DFT results

We ran B3PW91 on Pb₂AcNaSe₂S₂ (space group Imm2, orthorhombic) (remark: doubtful: it includes the strain energy of another functional's geometry) and found that its mixing enthalpy with respect to I4/mmm NaAcPb₂S₄ and I4/mmm NaAcPb₂Se₄ is 7.132 meV/atom.